DFT-PBE run on orthorhombic GaInPAs (space group Pmm2), Cd substitutional on In, 1 out of 8 finished: lattice constant a = 4.087 Å, lattice constant b = 4.132 Å, lattice constant c = 5.907 Å, mean distance from the doped site to its 4 nearest neighbours = 2.593 Å, change in volume per atom = -0.265 %
DFT-PBE run on polar orthorhombic zirconium(IV) oxide, (1 0 0) face, 8.0 Å thick film finished: ionization potential = 7.13 eV